When an In atom (with a share of the trapped electrons; neighbours O at 2.17 and 2.26 Å; nearest metal Zn at 3.33 Å; 3.12 Å from the defect) at interstitial H (charge -1; as a hydroxyl; nearest metals Ga at 2.5 Å, Zn at 2.7 Å, In at 2.8 Å, In at 3.1 Å and In at 3.1 Å) in low-density non-crystalline InGaZnO₄ (mass density 4.75 g/cm³) is calculated with LAK ΔSCF on r2SCAN geometries (remark: not checked against measurements; a learned potential made the glass; metals trap two of the electrons, and in HSE06 such forms are almost never as stable as charge +1; includes a lasting rearrangement of the glass; without the cell's charged background, about 0.2 eV higher per unit of positive charge), the In 3d core-level binding energy shift relative to the In average in the defect-free film is -0.61 eV.

We ran r2SCAN ΔSCF on an In atom (with a share of the trapped electrons; neighbours O at 2.07, 2.13, 2.18 and 2.37 Å; nearest metal In at 2.88 Å; 2.19 Å from the defect) at an O vacancy holding one H (charge -1; as H on metal; the missing O was bonded to 4 In; nearest metals In at 2.0 Å, In at 2.1 Å, In at 2.2 Å, In at 2.8 Å and Ga at 3.3 Å) in amorphous ternary oxide containing indium and gallium in a mole ratio of 1 to 2 (remark: not checked against measurements; a learned potential made the glass; metals trap two of the electrons, and in HSE06 such forms are almost never as stable as charge +1; without the cell's charged background, about 0.2 eV higher per unit of positive charge) and found that its In 3d core-level binding energy shift relative to the In average in the defect-free film is -0.43 eV.

When an In atom (with a share of the trapped electrons; neighbours O at 2.14, 2.21 and 2.30 Å; nearest metal Zn at 2.83 Å; 2.73 Å from the defect) at interstitial H (charge -1; as a hydroxyl; nearest metals Zn at 2.5 Å, Zn at 2.5 Å, Zn at 2.6 Å, In at 2.7 Å and In at 2.7 Å) in amorphous 2:1:3 indium-gallium-zinc oxide is calculated with HSE06 ΔSCF on r2SCAN geometries (remark: not checked against measurements; a learned potential made the glass; metals trap two of the electrons, and in HSE06 such forms are almost never as stable as charge +1; includes a lasting rearrangement of the glass; without the cell's charged background, about 0.2 eV higher per unit of positive charge), the In 3d core-level binding energy shift relative to the In average in the defect-free film is -0.43 eV.

When an In atom (neighbours O at 2.12, 2.13, 2.17, 2.19, 2.20 and 2.36 Å; nearest metal In at 3.22 Å; 3.09 Å from the defect) at interstitial H (charge +1; as a hydroxyl; nearest metals In at 2.5 Å, In at 2.6 Å, In at 2.9 Å, In at 3.1 Å and In at 3.3 Å) in amorphous form of In₂O₃ is calculated with r2SCAN ΔSCF (remark: not checked against measurements; a learned potential made the glass; the structure isn't a minimum in HSE06; without the cell's charged background, about 0.2 eV higher per unit of positive charge), the In 3d core-level binding energy shift relative to the In average in the defect-free film is 0.37 eV.